Task: estimate the AMSET without the carriers' screening of phonons (r2SCAN's bands fitted to HSE06's, with spin-orbit coupling) result for monoclinic BeP$_2$ [C2/c].
Answer: mobility of holes at 600 K by AMSET 388 cm²/(V s), peak power factor with holes at 600 K by AMSET 54.0 μW/(cm K²), Seebeck coefficient with 10¹⁹ holes per cm³ at 600 K by AMSET 417 μV/K, peak figure of merit with holes at 600 K for an assumed lattice 1.52, mobility of holes at 600 K by AMSET along the second-best axis 400 cm²/(V s) and rate at which polar phonons scatter holes in the pure crystal at 600 K 4.1 per ps

Task: estimate the AMSET without the carriers' screening of phonons (r2SCAN's bands fitted to HSE06's, with spin-orbit coupling) result for monoclinic Sn$_2$P$_2$Se$_6$ [Pc].
Answer: mobility of holes at 600 K by AMSET 4 cm²/(V s), peak power factor with holes at 600 K by AMSET 3.7 μW/(cm K²), Seebeck coefficient with 10¹⁹ holes per cm³ at 600 K by AMSET 436 μV/K, peak figure of merit with holes at 600 K for an assumed lattice 0.20, mobility of holes at 600 K by AMSET along the second-best axis 3 cm²/(V s) and rate at which polar phonons scatter holes in the pure crystal at 600 K 384.4 per ps

Q: What does AMSET without the carriers' screening of phonons (r2SCAN's bands fitted to HSE06's, with spin-orbit coupling) give for tetragonal MgBeSi$_2$P$_4$ [I-4]?
A: The mobility of holes at 600 K by AMSET is 44 cm²/(V s), the peak power factor with holes at 600 K by AMSET is 39.5 μW/(cm K²), the Seebeck coefficient with 10¹⁹ holes per cm³ at 600 K by AMSET is 485 μV/K, the peak figure of merit with holes at 600 K for an assumed lattice is 1.27, the mobility of holes at 600 K by AMSET along the second-best axis is 43 cm²/(V s) and the rate at which polar phonons scatter holes in the pure crystal at 600 K is 43.8 per ps.

Q: What does AMSET without the carriers' screening of phonons (r2SCAN's bands fitted to HSE06's, with spin-orbit coupling) give for zinc blende BeTe?
A: The mobility of holes at 600 K by AMSET is 111 cm²/(V s), the peak power factor with holes at 600 K by AMSET is 20.4 μW/(cm K²), the Seebeck coefficient with 10¹⁹ holes per cm³ at 600 K by AMSET is 339 μV/K, the peak figure of merit with holes at 600 K for an assumed lattice is 0.74, the mobility of holes at 600 K by AMSET along the second-best axis is 111 cm²/(V s) and the rate at which polar phonons scatter holes in the pure crystal at 600 K is 31.2 per ps.

Q: What does AMSET without the carriers' screening of phonons (r2SCAN's bands fitted to HSE06's, with spin-orbit coupling) give for Cu2HgSiS4 [Pmn21]?
A: The mobility of holes at 600 K by AMSET is 6 cm²/(V s), the peak power factor with holes at 600 K by AMSET is 9.8 μW/(cm K²), the Seebeck coefficient with 10¹⁹ holes per cm³ at 600 K by AMSET is 478 μV/K, the peak figure of merit with holes at 600 K for an assumed lattice is 0.42, the mobility of holes at 600 K by AMSET along the second-best axis is 4 cm²/(V s) and the rate at which polar phonons scatter holes in the pure crystal at 600 K is 240.6 per ps.

Task: estimate the AMSET without the carriers' screening of phonons (r2SCAN's bands fitted to HSE06's, with spin-orbit coupling) result for CdSnP$_2$ chalcopyrite.
Answer: mobility of holes at 600 K by AMSET 65 cm²/(V s), peak power factor with holes at 600 K by AMSET 41.6 μW/(cm K²), Seebeck coefficient with 10¹⁹ holes per cm³ at 600 K by AMSET 400 μV/K, peak figure of merit with holes at 600 K for an assumed lattice 1.01, mobility of holes at 600 K by AMSET along the second-best axis 61 cm²/(V s) and rate at which polar phonons scatter holes in the pure crystal at 600 K 48.7 per ps

Task: estimate the AMSET without the carriers' screening of phonons (r2SCAN's bands fitted to HSE06's, without spin-orbit coupling) result for hexagonal SrZnOSe [P6$_3$mc] (temperature: 600, bands: hse06, carriers: holes, doping: 19).
Answer: mobility of holes at 600 K by AMSET 5 cm²/(V s), mobility of holes at 600 K by AMSET along the second-best axis 6 cm²/(V s), share of polar phonons in the pure crystal's scattering of holes at 600 K 96 %, rate at which polar phonons scatter holes in the pure crystal at 600 K 379.9 per ps, mobility with 10¹⁹ holes per cm³ at 600 K by AMSET 4 cm²/(V s) and conductivity with 10¹⁹ holes per cm³ at 600 K by AMSET 7 S/cm

Task: estimate the AMSET without the carriers' screening of phonons (r2SCAN's bands fitted to HSE06's, with spin-orbit coupling) result for monoclinic ordered BeSnAs$_{0.5}$P$_{1.5}$ [C2].
Answer: mobility of holes at 600 K by AMSET 126 cm²/(V s), Seebeck coefficient with 10¹⁹ holes per cm³ at 600 K by AMSET 332 μV/K, mobility of holes at 600 K by AMSET along the second-best axis 118 cm²/(V s), rate at which polar phonons scatter holes in the pure crystal at 600 K 33.5 per ps, share of polar phonons in the pure crystal's scattering of holes at 600 K 93 % and conductivity with 10¹⁹ holes per cm³ at 600 K by AMSET 125 S/cm

Task: estimate the AMSET without the carriers' screening of phonons (r2SCAN's bands fitted to HSE06's, with spin-orbit coupling) result for MgCd3Se4 [P-43m].
Answer: mobility of holes at 600 K by AMSET 9 cm²/(V s), peak power factor with holes at 600 K by AMSET 8.7 μW/(cm K²), Seebeck coefficient with 10¹⁹ holes per cm³ at 600 K by AMSET 437 μV/K, peak figure of merit with holes at 600 K for an assumed lattice 0.38, mobility of holes at 600 K by AMSET along the second-best axis 9 cm²/(V s) and rate at which polar phonons scatter holes in the pure crystal at 600 K 208.7 per ps

Task: estimate the AMSET without the carriers' screening of phonons (r2SCAN's bands fitted to HSE06's, with spin-orbit coupling) result for tetragonal ZnIn$_2$SnP$_4$ [I-4] (temperature: 600, bands: hse06, carriers: holes, doping: 19).
Answer: mobility of holes at 600 K by AMSET 66 cm²/(V s), mobility of holes at 600 K by AMSET along the second-best axis 65 cm²/(V s), share of polar phonons in the pure crystal's scattering of holes at 600 K 89 %, rate at which polar phonons scatter holes in the pure crystal at 600 K 47.0 per ps, mobility with 10¹⁹ holes per cm³ at 600 K by AMSET 46 cm²/(V s) and conductivity with 10¹⁹ holes per cm³ at 600 K by AMSET 74 S/cm

Task: estimate the AMSET without the carriers' screening of phonons (r2SCAN's bands fitted to HSE06's, with spin-orbit coupling) result for monoclinic Pb$_2$P$_2$S$_6$ [P2$_1$/c].
Answer: mobility of holes at 600 K by AMSET 1 cm²/(V s), peak power factor with holes at 600 K by AMSET 2.9 μW/(cm K²), Seebeck coefficient with 10¹⁹ holes per cm³ at 600 K by AMSET 506 μV/K, peak figure of merit with holes at 600 K for an assumed lattice 0.17, mobility of holes at 600 K by AMSET along the second-best axis 1 cm²/(V s) and rate at which polar phonons scatter holes in the pure crystal at 600 K 696.0 per ps

Task: estimate the AMSET without the carriers' screening of phonons (r2SCAN's bands fitted to HSE06's, with spin-orbit coupling) result for CuPt-ordered Ga$_{0.5}$Al$_{0.5}$As.
Answer: mobility of holes at 600 K by AMSET 84 cm²/(V s), peak power factor with holes at 600 K by AMSET 31.0 μW/(cm K²), Seebeck coefficient with 10¹⁹ holes per cm³ at 600 K by AMSET 378 μV/K, peak figure of merit with holes at 600 K for an assumed lattice 0.97, mobility of holes at 600 K by AMSET along the second-best axis 90 cm²/(V s) and rate at which polar phonons scatter holes in the pure crystal at 600 K 35.7 per ps